Q: What does r²SCAN give for Sr3Cu2Cd2P4 [P-3m1]?
A: The distance to the next valence band is 0.00 eV.

Q: What does r²SCAN give for Y3NS3 [P21/c]?
A: The distance to the next valence band is 0.00 eV.

Q: What does r²SCAN give for TlAs3O8 [P-3]?
A: The distance to the next valence band is 0.94 eV.

Task: estimate the r²SCAN result for Ba2Cu2Cd2S5 [C2/m].
Answer: distance to the next valence band 0.05 eV

Task: estimate the r²SCAN result for Ba2Pb [Pnma].
Answer: distance to the next valence band 0.07 eV

Task: estimate the r2SCAN+rVV10 result for C25H35NO4 [P1].
Answer: distance to the next valence band 0.85 eV

Task: estimate the r2SCAN+rVV10 result for Rb2Cd2SeS2 [C2/m].
Answer: distance to the next valence band 0.72 eV

Q: What does r2SCAN+rVV10 give for Sr3LaP3 [P213]?
A: The distance to the next valence band is 0.00 eV.